Formula	Case	Theory	Remark	non-local van der Waals contribution to the adsorption energy [eV]	ZPE change on adsorption [eV]	Highest adsorbate harmonic frequency [cm⁻¹]
H adatom on amorphous InGaZnO4 with 6.9 OH/nm²	adsorbate loading of 0.86 per nm²	r²SCAN+rVV10	a self-trapped state could be lower; the gap nearly closes, so it's sensitive to the cell and method; one small patch, and a learned potential made the glass; the surface is metastable, as it has a lower form; a bond of the surface opens	-0.09	0.31	3696